DFT results

AlAuSe₂ [R3m]; r²SCAN; energy of formation -0.43 eV per atom